First-principles data

BEEF-vdW on rescaled rev-vdW-DF2 geometries predicts that a layer of F adatoms on Sc-terminated ScSi(010) (axes c < a < b, 10.3 F atoms/nm²) (remark: the same calculation in rev-vdW-DF2 missed its lab check on pure metals) has an average adsorption energy per F atom relative to HF(g) − ½ H2(g), negative if exothermic of -2.02 eV.
RPBE on rescaled rev-vdW-DF2 geometries gives a layer of atomic F on the Ru(10-10) surface (10.1 F atoms/nm²) (remark: the same calculation in rev-vdW-DF2 missed its lab check on pure metals) an average adsorption energy per F atom relative to HF(g) − ½ H2(g), negative if exothermic of -0.09 eV.